Formula, Space group, Case, Method, Remark, Frequency of the lowest Γ-point optical mode (negative values denote imaginary frequencies) [cm^-1]
2H-LiTaS2, P63/mmc, -, r2SCAN meta-GGA, -, 47.23
tetragonal CSe2, P42/mnm, at 3 GPa, rVV10, -, 52.46
monoclinic Au3In4Mg2Sr2Zn, Cm, -, SevenNet-l3i5 (machine-learned potential), -, 27.76
tetragonal FeNi4SnZn2, P4/mmm, -, DFT (PBEsol), not the ground state, 102.9
orthorhombic Al2YZn3, Cmmm, -, PET-OMat-S (machine-learned potential), -, 65.34
cubic Cu3LaO4, Pm-3n, -, DFT (PBEsol), -, 123.9
tetragonal Al5CoMoRu5, I-4m2, -, DFT (PBEsol), -, 123.1
Al4Si3GeO14, R-3m, -, MACE-MPA-0 (machine-learned potential), -, 20.30
tetragonal As2Ba2Os, I4/mmm, -, MACE-MPA-0 (machine-learned potential), -, 21.48
hexagonal PbPtSr, P-6m2, -, MACE-MPA-0 (machine-learned potential), -, 55.72
rhombohedral Al3As4Bi3In4, R3m, -, PET-OMAD-S (machine-learned potential), -, 13.02
tetragonal PdRuZr4, P4/mmm, -, PET-OMat-S (machine-learned potential), -, 68.90